DFT results

With LDA, we obtain for Ba2YGaTe5 (Cmc21) a longest Ga bond length in the first coordination shell of 2.703 Å.
With PBEsol, we obtain for InGaAlP3 (Imm2) (+3% isotropic strain within the (001) plane) a longest Ga bond length in the first coordination shell of 2.411 Å and a perpendicular strain ε⊥ along the (001) normal of -3.170 %.
With PBE, we obtain for InGaO3 (Cm) (+3% isotropic strain within the (100) plane) a longest Ga bond length in the first coordination shell of 2.189 Å and a perpendicular strain ε⊥ along the (100) normal of -4.396 %.
Calculations on ordered Ga0.5Al0.5Sb0.25P0.25As0.5 (Aem2) (-1.5% isotropic strain within the (010) plane) with r2SCAN yield a longest Ga bond length in the first coordination shell of 2.582 Å and a perpendicular strain ε⊥ along the (010) normal of 0.892 %.
Calculations on Mg2ScGa3O8 (Cm) (+1.5% biaxial strain in the (001) plane) with PBE yield a longest Ga bond length in the first coordination shell of 2.149 Å and a perpendicular strain ε⊥ along the (001) normal of -1.591 %.
With PBE, we obtain for CuGaSiO4 (Cc) (+1.5% isotropic strain within the (001) plane) a longest Ga bond length in the first coordination shell of 2.033 Å and a perpendicular strain ε⊥ along the (001) normal of -0.922 %.
With PBEsol, we obtain for LiGaS2 (P21) (+1.2% strain applied along the [100] axis) a longest Ga bond length in the first coordination shell of 2.395 Å and a mean transverse strain ε_trans of -0.378 %.
With PBEsol, we obtain for Fe2GaP (P21) (+1.5% isotropic strain within the (001) plane) a longest Ga bond length in the first coordination shell of 2.835 Å and a perpendicular strain ε⊥ along the (001) normal of -1.343 %.
Calculations on CoCuGaSb (Pmc21) with PBEsol yield a longest Ga bond length in the first coordination shell of 2.603 Å.
With PBE, we obtain for ordered GaTe0.5Se0.5 (Fmmm) (-0.5% isotropic strain within the (001) plane) a longest Ga bond length in the first coordination shell of 3.419 Å and a perpendicular strain ε⊥ along the (001) normal of 0.286 %.
With r2SCAN, we obtain for ordered Ga0.125Al0.875P (Pm) (-1% strain applied along the [010] axis) a longest Ga bond length in the first coordination shell of 2.374 Å and a mean transverse strain ε_trans of 0.239 %.
Calculations on Sc3InGa2N6 (Cm) (+0.75% isotropic strain within the (001) plane) with PBEsol yield a longest Ga bond length in the first coordination shell of 2.208 Å and a perpendicular strain ε⊥ along the (001) normal of -0.748 %.
With PBEsol, we obtain for Cd4CuGaO6 (P2/m) (under 6 GPa) a longest Ga bond length in the first coordination shell of 2.022 Å and a dilatation ΔV/V of -4.971 %.
Calculations on Co4GaGe3 (Pmc21) with PBE yield a longest Ga bond length in the first coordination shell of 2.976 Å.
With PBEsol, we obtain for In3GaN4 (C2/m) (+0.8% biaxial strain in the (001) plane) a longest Ga bond length in the first coordination shell of 2.311 Å and a perpendicular strain ε⊥ along the (001) normal of -0.559 %.
Calculations on Ga3AlN2As2 (Cmm2) (-0.5% biaxial strain in the (001) plane) with PBEsol yield a longest Ga bond length in the first coordination shell of 2.064 Å and a perpendicular strain ε⊥ along the (001) normal of 0.601 %.
Calculations on CuGaSe2 (Pmn21) with LDA yield a longest Ga bond length in the first coordination shell of 2.488 Å.
Calculations on Ni3Zn3GaSb (Amm2) (+1.2% isotropic strain within the (001) plane) with PBEsol yield a longest Ga bond length in the first coordination shell of 2.849 Å and a perpendicular strain ε⊥ along the (001) normal of -1.581 %.
Calculations on ordered In0.5Ga0.5P (Cm) (under 2 GPa) with PBEsol yield a longest Ga bond length in the first coordination shell of 2.367 Å and a dilatation ΔV/V of -2.490 %.
Calculations on Ca5Ga2As6 (Pbam) (at 0.5 GPa) with r2SCAN yield a longest Ga bond length in the first coordination shell of 2.677 Å and a dilatation ΔV/V of -0.923 %.
With r2SCAN, we obtain for InBiGaAlSb4 (Aem2) (-3% biaxial strain in the (100) plane) a longest Ga bond length in the first coordination shell of 2.716 Å and a perpendicular strain ε⊥ along the (100) normal of 3.861 %.
Calculations on ordered Ga0.5In0.5As0.5Sb0.5 (Pmm2) (+2% strain applied along the [010] axis) with PBE yield a longest Ga bond length in the first coordination shell of 2.699 Å and a mean transverse strain ε_trans of -0.492 %.
Calculations on GaAlNP (Cm) (-1% isotropic strain within the (010) plane) with PBEsol yield a longest Ga bond length in the first coordination shell of 2.253 Å and a perpendicular strain ε⊥ along the (010) normal of 0.652 %.
With r2SCAN, we obtain for ordered In0.6Ga0.4Sb (Cm) (+1.2% strain applied along the [100] axis) a longest Ga bond length in the first coordination shell of 2.706 Å.
With PBE, we obtain for Ga2AlAs2Sb (Cm) (-2.25% strain applied along the [001] axis) a longest Ga bond length in the first coordination shell of 2.666 Å and a mean transverse strain ε_trans of 0.719 %.
With PBEsol, we obtain for Fe2GaN (P21) (+3% isotropic strain within the (010) plane) a longest Ga bond length in the first coordination shell of 2.183 Å and a perpendicular strain ε⊥ along the (010) normal of -2.986 %.
Calculations on TiMnGa2 (Cmmm) (+0.75% biaxial strain in the (001) plane) with PBEsol yield a longest Ga bond length in the first coordination shell of 2.769 Å and a perpendicular strain ε⊥ along the (001) normal of -0.717 %.
Calculations on ordered Ga0.75Al0.25As (Pmm2) (+1% isotropic strain within the (100) plane) with PBEsol yield a longest Ga bond length in the first coordination shell of 2.474 Å and a perpendicular strain ε⊥ along the (100) normal of -0.541 %.
Calculations on ordered AgGaSe0.5S1.5 (P1) (+2.4% isotropic strain within the (001) plane) with PBEsol yield a longest Ga bond length in the first coordination shell of 2.628 Å and a perpendicular strain ε⊥ along the (001) normal of -1.860 %.
Calculations on ordered In0.5Ga0.5AlO3 (Cm) (-2% isotropic strain within the (010) plane) with PBEsol yield a longest Ga bond length in the first coordination shell of 2.098 Å and a perpendicular strain ε⊥ along the (010) normal of 1.336 %.
Calculations on La2Ni2GaAs (Imm2) (+1% isotropic strain within the (001) plane) with PBEsol yield a longest Ga bond length in the first coordination shell of 2.414 Å and a perpendicular strain ε⊥ along the (001) normal of -1.157 %.
Calculations on GaTaO4 (Cmc21) (+2% isotropic strain within the (010) plane) with PBE yield a longest Ga bond length in the first coordination shell of 2.047 Å and a perpendicular strain ε⊥ along the (010) normal of -1.893 %.